Calculations on PdTa3 in Pm-3n with HSE06 yield a VRH Poisson's ratio of 0.304, a vL (polycrystal) of 4.766 km s⁻¹, an isotropic aggregate VS of 2.529 km s⁻¹ and a Debye temperature from elastic constants of 325.9 K.